Simulation summary

Zn$_{0.67}$Mg$_{0.33}$O in the flat-layer P6_3/mmc-type hexagonal structure (planarity imposed), cation sites 4.17% occupied by Ce and 4.17% vacant for charge neutrality, stress-free, Zn$_{28}$Mg$_{16}$Ce$_2$O$_{48}$ SQS supercell, one configuration / DFT-PBEsol (remark: not checked against measurements) / energy referenced to the wurtzite polymorph 35.3 meV per formula unit